Simulation summary

- indium zinc oxide (amorphous, 5 In per 1 Zn), O atom (neighbours In at 2.08 Å (which has 6 O), In at 2.10 Å (5 O), In at 2.14 Å (6 O); 2.75 Å from the defect) at interstitial H (charge -1; as H on metal; nearest metals In at 1.9 Å, In at 2.0 Å, Zn at 2.7 Å, In at 3.2 Å and In at 3.4 Å): r2SCAN ΔSCF (remark: not checked against measurements; a learned potential made the glass; usually not the lowest form at this charge; without the cell's charged background, about 0.2 eV higher per unit of positive charge) O 1s core-level shift (CLS) from the mean O binding energy in the pristine film -0.47 eV
- (2×2)-O/Ir(111) (¼ ML, fcc hollow) after adsorption of 15.7 F per nm², removal of one surface atom as IrF4(g), 1.02 nm² supercell: rev-vdW-DF2//r2SCAN+rVV10 (remark: not checked against measurements; a rebuilt layer, which a real surface needn't reach; an upper bound) E_rem, lowest value among the sites found, any ligands sourced from the surface 3.37 eV
- 4H-SiC (P6₃mc), complex of silicon-site titanium and silicon-site scandium, 4H polytype, charge 0, spin 1/2, on the quasi-cubic site of Si and the quasi-cubic site of Si, about C1 symmetry, nucleus: Ti with 4 C at 1.93 to 2.02 Å, part of the defect, 5.13 Å from the atom with the most spin: DD-PBE0 on HSE06 geometries (remark: transition-metal guests' couplings missed their lab check) A_iso(⁴⁷Ti) -0.08 MHz, A_dip(⁴⁷Ti) (A∥ = A_iso + 2A_dip) 0.03 MHz
- LiNbO3-type LiTaO₃, iron interstitial: DD-RSH-CAM (remark: a lower state may be missing; a further charge may be stable; this method missed its lab check) lowest thermodynamically stable charge state 0.00 e
- bare Mo(110), band of the symmetric N-C stretch of CH3 bonded to N (one mode per cell) at the reacting site before the step NMe2* → MeN=CH2* + H* (earlier: NMe2 is adsorbed alone), 1.1 nm² cell: rev-vdW-DF2 d_avg of the bonds involved in the stretching mode 1.474 Å
- isolated Ru adatom on strained Ag(111) (in-plane εxx = εyy = −1.5%): RPBE (remark: the same calculation in r2SCAN+rVV10 missed its lab check on metal adatoms) adsorption energy referenced to the isolated gas-phase atom (negative if bound) -1.913 eV
- hydroxylated monoclinic HfO2(001), with 7.6 bridging OH per nm², F atom (bonded to C; F-C 1.32 Å; one of 2 alike) of intact adsorbed hexafluoroacetylacetone (enol), coverage 0.95 per nm²: HSE06 ΔSCF on r2SCAN+rVV10 geometries (remark: its lab check passed, but had no case like this; at best metastable, as a reacted form is lower) F 1s BE (vs. E_vac of the adsorbate-free surface, one-point calibration to experiment) 693.68 eV
- initially bare α-MoO₃(010) slab carrying 10.8 adsorbed HCl per nm², 1.29 nm² supercell: RPBE//r2SCAN+rVV10 (remark: a rebuilt layer, which a real surface needn't reach; the slab may be too thin) change in vacuum level on surface modification, aligned to the potential in the slab interior -0.52 eV
- HfB2 (P6/mmm), Bi on B's site: optB86b-vdW on r2SCAN geometries (remark: not checked against measurements; may not be converged with the cell's size) heat of solution of bismuth (references: bulk Bi and bulk B) 11.38 eV
- HfZrO₄ (Pc), complex of the hydrogen interstitial and oxygen-site fluorine, on the O sublattice with 1 Hf and 2 Zr neighbours, average bond length 2.11 Å, total magnetization 1 μB for q = -1 and 0 μB for q = -2: HISS (remark: one charge is never the lowest (negative U); such values missed their lab check) E_abs for electron photoemission to the conduction band from q = -2 (vertical) 2.18 eV
- amorphous In-Ga-Zn oxide (In:Ga:Zn = 2:1:3), O atom (bonded to 1 In and 3 Zn; 3.71 Å from the defect) at interstitial H (charge -1; as H on metal; nearest metals Zn at 1.9 Å, In at 1.9 Å, Zn at 2.1 Å, Zn at 2.2 Å and In at 3.4 Å): r2SCAN meta-GGA (remark: not checked against measurements; a learned potential made the glass; usually not the lowest form at this charge; includes a lasting rearrangement of the glass; without the cell's charged background, about 0.2 eV higher per unit of positive charge; with the core hole its sign may differ) ΔEB(O 1s, initial state) with respect to the pristine-film O average -0.08 eV, initial-state O 1s core-level binding energy shift relative to the same atom in the defect-free structure -0.23 eV
- Si₀.₅Ge₀.₅(100) with OH bound to the Si and H bound to the Ge of every dimer, alternately on either side of the row, recoil ejection of Si(OH) from the surface, Si(OH) with 3 Si-Ge bonds to the surface given 7.605 eV of translational energy straight out along the normal, its Si starting 2.10 Å under the highest atom, single run in a 1.22 nm² cell at 0 K: r2SCAN molecular dynamics maximum atomic displacement in the slab as the Si(OH) clears the surface 1.37 Å
- hexagonal BN, complex of boron on the nitrogen site and boron on the nitrogen site, at the measured lattice, charge +1, spin 1/2, about Cs symmetry, nucleus: B with 2 N at 1.41 to 1.42 Å and 1 B at 1.62 Å, 1.62 Å from the atom with the most spin, mean of 2 alike: HSE06 hybrid DFT ¹¹B quadrupolar coupling constant CQ 4.28 MHz, electric field gradient asymmetry parameter 0.09, net unpaired spin inside the atomic Voronoi polyhedron -0.003 electrons, l = 0 projected spin population in the atom's PAW sphere -0.003 electrons, net p-electron spin within the atom's projector augmented-wave sphere -0.008 electrons
- a regular O atom near the interface of Al2O3 on As-terminated In0.5Ga0.5As(001), 1.0 Å into the amorphous Al2O3 from interface 1, the upper As-terminated (001) face of In0.5Ga0.5As against Al2O3, total charge +1, reaction: H in a bond of the channel → H on the interface's O: r2SCAN meta-GGA (remark: one path at one site in one model; not checked against measurements) activation energy of the forward reaction 0.69 eV, activation energy of the reverse reaction 0.43 eV, reaction energy 0.26 eV
- beta-Ga₂O₃ (C2/m), complex of gallium-site iron and oxygen-site fluorine, charge 0, spin 2, on the O site with 3 Ga at a mean 1.91 Å and the Ga site with 6 O at a mean 2.00 Å, about C1 symmetry, nucleus: Ga with 4 O at 1.82 to 1.87 Å, 3.3 Å from the atom with the most spin: HSE06 hybrid DFT (remark: the isotropic part lacks core polarization) smallest-magnitude principal value of the ⁶⁹Ga hyperfine tensor 6.71 MHz, ⁶⁹Ga principal hyperfine coupling constant (second largest in magnitude) 7.25 MHz, ⁶⁹Ga principal hyperfine coupling constant (largest in magnitude) 8.82 MHz
- wurtzite ZnO (P6₃mc), zinc-site molybdenum, charge +3, spin 1/2, about Cs symmetry, nucleus: O with 1 Mo at 1.79 Å and 2 Zn at 2.13 to 2.14 Å, 1.79 Å from the atom with the most spin: PBEsol on HSE06 geometries Fermi contact hyperfine coupling a_iso of ¹⁷O 1.88 MHz, anisotropic ¹⁷O hyperfine coupling constant b (A∥ = a + 2b) 1.61 MHz, ¹⁷O nuclear quadrupole coupling e²Qq/h -0.50 MHz, net unpaired spin inside the atomic Voronoi polyhedron -0.003 electrons
- HfSiO₄ (I4₁/amd), zinc interstitial, ground-state configuration along the migration path: HSE06 hybrid DFT (remark: not checked against measurements) lowest principal value of the force dipole tensor at defect charge q = 0 (positive when it dilates the crystal) 14.7 eV, median of the three elastic dipole tensor eigenvalues for the defect with charge 0 (positive when the crystal tends to expand) 18.5 eV, P1 in the 0 charge state (elastic dipole principal values ordered P1 ≥ P2 ≥ P3, positive for dilatation of the crystal) 26.0 eV
- Si₃H₈* → SiH₃SiHSiH₃* + H* step on a CoSi(100) slab with Co/Si termination and 0.6 iPr-dad per nm² already adsorbed, 1.56 nm² cell, iPr-dad: 1,4-diisopropyl-1,4-diazabutadiene: r2SCAN+rVV10//rev-vdW-DF2 (remark: the same calculation in rev-vdW-DF2 missed its lab check on clean surfaces' barriers; an adsorbate has partly split; an adsorbed state may be short-lived; it may split as it lands; the slab's lower magnetic state isn't used) activation energy (Ea) relative to the adsorbed reactant state 0.34 eV
- alpha-quartz SiO2 (P3221), C on O's site next to a vacancy of O, net spin 1 μB at charge +1 and 2 μB at charge 0: HSE06 + one-dimensional multiphonon theory (remark: the spin is unsure; a lower electronic state was found; the carrier changes its orbital on the way; from an extrapolated curve; near or past the s-wave limit, so it only shows fast capture; depends on where the coupling is taken; such values missed their lab check badly, and real capture can be far faster) electron capture cross section by direct multiphonon emission at 300 K for the defect in charge state +1 2e-13 cm², electron capture cross section by direct multiphonon emission at 150 K for the defect in charge state +1 2e-13 cm², electron capture cross section by direct multiphonon emission at 450 K for the defect in charge state +1 2.2e-13 cm², nonradiative electron capture coefficient at 300 K, direct multiphonon emission, for a center initially in charge state +1 3.3e-06 cm³/s, local Arrhenius activation energy of the electron-capture cross-section σn at about 300 K, trap charge +1 before capture 0.01 eV
- Ta (Im3̄m), randomly distributed substitutional Nb on Ta sites, c = 6.0/100 per lattice site: r2SCAN on PBEsol geometries g(EF), electronic density of states per atom at the Fermi level 1.2 states/(eV atom)
- Ni₃Si (Pm3̄m), copper diffusion by exchange with a vacancy, substitutional on the Ni site, paired with V_Ni: RPBE on r2SCAN geometries (remark: not checked against measurements; an upper bound; activation energies built on it missed their lab check) migration barrier in all three dimensions 0.92 eV, peak energy of the highest impurity–vacancy exchange step, measured from the most strongly bound impurity–vacancy pair 0.65 eV
- InGaZnO₄ (P2/m), complex of zinc-site magnesium and zinc-site lithium, Ga and Zn ordered in rows, charge 0, spin 1/2, about C1 symmetry, nucleus: O with 1 Ga at 1.91 Å, 1 Li at 2.03 Å and 1 Zn at 2.03 Å, with the most spin: PBEsol on HSE06 geometries Fermi contact hyperfine coupling a_iso of ¹⁷O -22.9 MHz, anisotropic ¹⁷O hyperfine coupling constant b (A∥ = a + 2b) -80.7 MHz, ¹⁷O nuclear quadrupole coupling e²Qq/h -7.17 MHz, net unpaired spin inside the atomic Voronoi polyhedron 0.542 electrons
- zinc-blende ZnSe (F-43m), interstitial Se, net spin 1 μB at charge +1 and 0 μB at charge 0: r2SCAN meta-GGA (remark: this method missed its lab check) (0/+1) level relative to the valence band maximum 0.14 eV, (0/+1) level's depth below the conduction band minimum 1.73 eV
- AlN(101̄0) with 2.2 × 10¹⁴ OH cm⁻² replaced by Br, starting from one OH per top Al and one H per top N, 0.93 nm² supercell: HSE06//r2SCAN+rVV10 (remark: the starting surface has a lower form) change in vacuum level on surface modification, aligned to the potential in the slab interior 0.65 eV
- β-Ga₂O₃ (C2/m) with substitutional P_Ga at a concentration of 1.6×10²¹ cm⁻³ (4.17% of Ga sites), uncharged dopants in a regular array, each next to 4 oxygen atoms, r2SCAN lattice as before doping, mirror-only site symmetry, SOC ignored: LAK on r2SCAN geometries (remark: not checked against measurements; another form is close in energy, and other methods may prefer it) computed mean height above the valence band edge of the impurity band in the forbidden gap 2.50 eV, computed E_bottom(in-gap impurity band) − EV 2.20 eV, computed E_top − E_VBM for the impurity band in the gap 2.56 eV, filling fraction of the dopant-induced band in the gap 100 %, projection of the in-gap impurity band onto the P atom 33 %, total projected weight of the in-gap impurity states on P's neighbors 45 %
- (100) LiF, ligand transfer F* + SiCl4 → Cl* + SiFCl3, which hands Cl to a top Li atom (originally bonded to 5 F), 1.18 nm² supercell: HSE06-D3(BJ)//r2SCAN+rVV10 (remark: not checked against measurements) initial-state adsorption energy E_ads (negative values indicate binding) -0.65 eV, ΔEr from isolated reactants to desorbed products -0.34 eV, ΔE_rxn (separated reactants → adsorbed products, before desorption) -0.90 eV, reaction energy of the product desorption step 0.56 eV
- hydroxylated α-Al2O3(0001), with 15.3 bridging OH per nm², surface O atom (bonded to 2 Al, and to Al of the adsorbate; accepting an H bond from O; level with the adsorbate-free surface's top heavy atom) beside the adsorbed product of the step O-AlMe(OiPr)* + H2O2 → O-Al(OMe)(OiPr)* + H2O (earlier: AlMe2(OiPr) monomer binds at O-H and loses Me as CH4), coverage 0.73 per nm²: r2SCAN ΔSCF on r2SCAN+rVV10 geometries (remark: its lab check passed, but had no case like this; the product may have lower forms) O 1s BE (vs. E_vac of the adsorbate-free surface, one-point calibration to experiment) 533.91 eV, O 1s core-level shift with respect to the substrate line -0.33 eV, ΔBE_initial(O 1s) vs. substrate peak -0.69 eV, screening component of the substrate-referenced oxygen 1s binding-energy shift 0.36 eV
- V solute at the Σ3 (112)[11̄0] STGB in fcc Cu, one solute per 0.63 nm² of boundary area: RPBE (remark: the same calculation in r2SCAN missed its lab check) segregation energy at the preferred site with respect to the substitutional position in bulk Cu (negative = exothermic) -0.11 eV
- reaction Ru(chd)(CO)3* → Ru(chd)(CO)2* + CO* on Ru(10-15), chd: 1,3-cyclohexadiene: rev-vdW-DF2 (remark: the barrier may be far too high, as the path may not begin at the reactant's lowest pose; it probably has a faster way to split) zero-point energy contribution to the forward activation barrier 0.02 eV
- rhombohedral BaTiO₃, titanium-site iron: DD-RSH-CAM nearest-neighbor Fe-O distance (charge state -2) 2.11 Å, off-center distance of the Fe dopant, charge state -2 0.14 Å
- hexagonal 2H-MoSe₂ (P63/mmc) with Se sites 2.08% occupied by P (6.7×10²⁰ dopants/cm³), bulk layered host at its undoped r2SCAN+rVV10 lattice constants, regularly spaced neutral dopants, without spin-orbit effects: HSE06 on r2SCAN+rVV10 geometries (remark: this method missed its lab check) computed bandgap shift of the undoped host with the same number of holes and a uniform compensating background -0.033 eV
- Mo₃Al (Pm3̄n), molybdenum-site chromium: r2SCAN meta-GGA net Bader charge of chromium 0.21 e, local magnetic moment on Cr 1.34 μB, Ω_rel -3.1 Å^3, minimum Cr-Mo distance 2.43 Å, minimum Cr-Al distance 2.74 Å